Simulation summary

Calculations on the band of the torsion of OH bonded to Si (mixed with the C-C stretch of CH3 bonded to C; one mode per cell) at the reacting site after the step O-HfCl3* + tBuOH → O-HfCl2(OtBu)* + HCl (earlier: HfCl4 binds at O-H and loses Cl as HCl) on Q³ α-cristobalite SiO2(101) surface (4.9 SiOH nm⁻²) (1.6 nm² cell) with rev-vdW-DF2 (remark: not checked against measurements; the product may have lower forms) yield an infrared intensity (per cell, field normal to the surface) of 2.2 km/mol.